| compound | space group | functional | computed E_gap [eV] | experimental value |
|---|---|---|---|---|
| Sr2ZnRhO5 | No. 36 | DFT-HSE06 | 1.46 | - |
| Rh2O3(II)-type Cr2O3 | - | DFT-HSE06 | 4.50 | Cr2O3 (R-3c): band gap = 3.3 eV (crystalline) |